According to r²SCAN+rVV10//rev-vdW-DF2, an Al-terminated Ni2Al3(10-11) slab with adsorbed Me-amd (1.21 nm² cell, Me-amd: N,N'-dimethylacetamidinate) (remark: not checked against measurements) has a mean formation energy per adsorbate (0.8 per nm², against CH4(g), NH3(g) and H2(g)) of 2.29 eV, a mean formation energy per adsorbate (1.7 per nm², against CH4(g), NH3(g) and H2(g)) of 2.34 eV, a mean formation energy per adsorbate (2.5 per nm², against CH4(g), NH3(g) and H2(g)) of 2.43 eV, a mean formation energy per adsorbate (3.3 per nm², against CH4(g), NH3(g) and H2(g)) of 2.69 eV and a mean formation energy per adsorbate (4.1 per nm², against CH4(g), NH3(g) and H2(g)) of 3.27 eV.
According to rev-vdW-DF2, a CH adlayer on the Al/Cu-terminated (001) surface of η2-CuAl (axis setting b < c < a) (slab area 1.23 × 10⁻¹⁴ cm² per cell) (remark: not checked against measurements; the surface itself rearranges) has a mean formation energy per adsorbate (5.7 per nm², against CH4(g) and H2(g)) of 1.50 eV, a mean formation energy per adsorbate (8.1 per nm², against CH4(g) and H2(g)) of 1.61 eV, a mean formation energy per adsorbate (9.7 per nm², against CH4(g) and H2(g)) of 1.71 eV and a mean formation energy per adsorbate (11.4 per nm², against CH4(g) and H2(g)) of 2.03 eV.
According to RPBE//rev-vdW-DF2, SiF adsorbed on Ir(100) (slab area 1.19 × 10⁻¹⁴ cm² per cell) (remark: at best metastable in rev-vdW-DF2; a forced packing, past saturation) has a mean formation energy per adsorbate (14.3 per nm², against HF(g), SiH4(g) and H2(g)) of -1.89 eV.
According to rev-vdW-DF2, adsorbed RhCp on the Rh(100) surface (slab area 1.82 × 10⁻¹⁴ cm² per cell) (remark: not checked against measurements) has a mean formation energy per adsorbate (5.5 per nm², against Rh(s), CH4(g) and H2(g)) of 5.46 eV.